DFT results

According to r2SCAN+U, NdCrTeO6 in P-31c has an enthalpy of formation of -2.37 eV per atom.

At the DFT-r2SCAN level, MnCo₅ in Cmmm shows an enthalpy of formation of -0.07 eV per atom.

At the DFT-HSE06 level, murdochite-type Mg₆MnO₈ shows an enthalpy of formation of -2.62 eV per atom.

At the DFT-r2SCAN level, FeBi₂ in I4/mcm shows an enthalpy of formation of 0.36 eV per atom.

According to r2SCAN+rVV10, Pb2Bi2Po2S3 in P-3m1 has an enthalpy of formation of -0.45 eV per atom.

According to DFT-r2SCAN, ZnRh2O4 in Fd-3m has an enthalpy of formation of -1.15 eV per atom.

At the DFT-HSE06 level, ordered Cd₀.₈Zn₀.₂O in Cmc2₁ shows an enthalpy of formation of -1.12 eV per atom.

According to DFT-r2SCAN, AuScO₂ in P6₃/mmc has an enthalpy of formation of -2.43 eV per atom.